Computed values

- ordered AlSb0.125As0.875 (F-43m), substitutional Bi impurity at the Sb site (Bi_Sb), ordered phase of the alloy: HSE06 distance from the Bi atom to its nearest neighbour, Al (charge 0) 2.63 Å, displacement of the Bi atom from the lattice site (charge 0) 0.01 Å